Computed values

LDA gives CsRbF2 (P4/mmm) a mixing energy relative to CsF and RbF in the Fm-3m structure of 17.37 meV per atom.